* CoCs₃O₃ (#63): r2SCAN+U+rVV10 cesium 5p occupation number per atom 5.9, occupied Cs 5p band centre relative to the VBM -8.23 eV, cobalt 3d occupation number per atom 6.9, occupied Co 3d band centre relative to the VBM -4.31 eV, oxygen 2p occupation number per atom 5.2, occupied O 2p band centre relative to the VBM -1.88 eV
* CrZnF₆ (#148): HSE06 calculated E_g 3.09 eV
* YPdZn (C2/m): r2SCAN volume-specific absorption cross-section σ_abs/V of a small sphere in H₂O (400–700 nm) 26 μm²/μm³, volume-specific absorption cross-section σ_abs/V of a small sphere in H₂O (700–1350 nm) 4.3 μm²/μm³
* La2CuZnSi2 (P-6m2): r2SCAN compression modulus 83 GPa
* YLi₂KCl₆ (#146): r2SCAN+rVV10 shifted to the HSE06 gap lowest photon energy with direct absorption coefficient α_dir ≥ 1 μm⁻¹ 6.63 eV, calculated absorption threshold measured from the band-gap energy 0.00 eV, lowest photon energy with direct absorption coefficient α_dir ≥ 10 μm⁻¹ 6.70 eV, α at 589 nm (direct transitions only) 0.00 per μm, ideal solar cell efficiency η (thickness L = 0.5 μm, direct absorption) 0.0 %
* NbTaScO₆ (#102): r2SCAN atomic volume 11.9 Å^3/atom
* GeTe (#63): r2SCAN+rVV10 (remark: elastically unstable) elastic constant C44 13.5 GPa, elastic constant C55 76.8 GPa, elastic constant C66 -1.2 GPa
* PuAc₃Rb₃S₈ (#166): r2SCAN+rVV10 valence band effective density of states N_v at 300 K 5.4e+19 cm^-3, spacing between the uppermost valence band and the next one of like spin 0.02 eV, energy offset to the valence-band maximum of the other spin channel 0.51 eV
* Zn₄CuSr₂Si₃ (#115): r2SCAN NN Cu–Zn separation 2.50 Å, NN Zn–Si separation 2.50 Å, NN Sr–Si separation 3.21 Å
* RbAg(SeO4)2 (C2/m): r2SCAN m_e*[010] 0.89 m_0
* ZnAu₈Cu₂ (#12): r2SCAN reflectance at a wavelength of 450 nm 47 %, reflectance at a wavelength of 550 nm 64 %, reflectance at a wavelength of 633 nm 78 %, reflectance at a wavelength of 650 nm 81 %
* AgPd₃Ba₆ (#11): r2SCAN mean Bader charge on barium atoms 1.04 e, mean Bader charge on palladium atoms -1.65 e, mean Bader charge on silver atoms -1.32 e